B2GP-PLYP-D3(BJ)//ωB97X-D3(BJ) predicts that the reaction Mn(OAc)(g) → Mn(g) + OAc(g) (remark: not checked against measurements) has a bond dissociation energy at 0 K of 3.63 eV.

r²SCAN + harmonic transition-state theory predicts that oxygen vacancy near the a-Al₂O₃/a-In₃GaZn₂O₈ interface (2.6 Å into the amorphous In3GaZn2O8 from interface 1, total charge +1, reaction: H in the O vacancy → the vacancy + H on a nearby anion) (remark: one path at one site in one model; an end point may not be fully relaxed; may include a change elsewhere in the stack; more than one step, with one saddle converged; only H's modes are counted; no tunnelling; not checked against measurements) has a kinetic isotope effect on the forward rate, hydrogen over deuterium (at 125 °C) of 1.7 and a kinetic isotope effect on the forward rate, hydrogen over deuterium (at 400 °C) of 1.5.

ωB97M-V//PBE0-D3(BJ) gives the gas-phase reaction Al(CH3CH(CH2)CH3)2Cl → Al(CH3CH(CH2)CH3)Cl + CH3CH(CH2)CH3 (remark: not checked against measurements) a reaction enthalpy at 298 K of 339.0 kJ/mol.

RPBE on r²SCAN geometries gives Zn diffusion by exchange with a vacancy in Al₂Cu (I4/mcm, #140) (Al-site species + V_Al pair, chemical-potential range cut off by elemental precipitation or spontaneous vacancies, stability against other compounds not imposed) (remark: the same calculation in r2SCAN missed its lab check; diffusion in real samples may be far faster) an activation energy of diffusion with equilibrium vacancies (Cu-rich) of 1.56 eV and an activation energy of diffusion with equilibrium vacancies (Al-rich) of 1.78 eV.